Within HSE06, a Se dopant on an As site (SeAs) in zinc-blende GaAs in F-43m, cubic (defect charge of +1) is found to have a distance between Se and its 4 nearest Ga neighbours of 2.56 Å and a stretching force constant between selenium and each of its 4 nearest gallium atoms of 2.8 eV/Å².